HfO₂ with the monoclinic P21/c structure and 6.25% cationic substitution by Si (film constrained in plane to the (001) net of the polar phase, biaxially strained by -2%, own lowest-energy orientation, alloy modeled by one Hf₃₀Si₂O₆₄ SQS) was studied in DFT (r2SCAN) (remark: not checked against measurements), where its energy relative to the polar orthorhombic Pca2_1 film equals -43.4 meV per formula unit.
Ge on Si's site next to a vacancy of C in 4H-SiC (P63mc) (4H polytype, charge +2, on the C site with 4 Si at 1.89 Å and the Si site with 4 C at 1.89 to 1.90 Å, atom: Si with 3 C at 1.85 Å, 2.0 Å from the defect) was studied in r²SCAN ΔSCF (remark: such values missed their lab check; the frozen core may make Si's shifts 10 to 20% too large), where its Si 2p binding energy shift with respect to the corresponding site in the pristine bulk equals 0.98 eV, its Si 2p XPS chemical shift vs. the mean of all silicon sites in the defect-free crystal equals 1.00 eV, its initial-state Si 2p binding-energy shift with respect to the corresponding site in the pristine crystal equals 1.42 eV and its final-state relaxation contribution to the Si 2p BE shift from the perfect-lattice value at the same site equals -0.44 eV.
Within r²SCAN-D4//ωB97X-D3(BJ), the gas-phase dissociative electron attachment e⁻ + Ta(OH)4 → Ta(OH)3⁻ + OH (remark: not checked against measurements) is found to have a thermochemical reaction threshold ΔE(0 K) of 4.57 eV.
strontium and molybdenum co-doped ZrO₂, monoclinic P21/c polymorph, 3.12% and 3.12% of cation sites respectively (cell and ions relaxed to zero stress, single Zr₃₀SrMoO₆₄ SQS cell) was studied in r²SCAN+rVV10, where its average Born effective charge of Sr equals 2.63 e, its average Born effective charge of Zr equals 5.33 e, its average Born effective charge of Mo equals 6.46 e and its average Born effective charge of O equals -2.64 e.